[ωB97M-V/SMD//B3LYP-D4] second transition state in the aqueous oxidation of the Si-H bond of Si(GeH3)2(OH)-H (a cluster model of SiGe) by HO2⁻, 3 further explicit waters, etchant at 1 mol/L, multistep oxidation; at this point: H-O forms, Si-H breaks, O-O breaks and H transfer (remark: probably too high, as this functional overestimates saddles with a long O-O bond): Si-H Wiberg bond order (bond to the leaving group) = 0.50, intrinsic atomic orbital charge on the central Si = 0.96 e, intrinsic atomic orbital charge on the leaving H = -0.15 e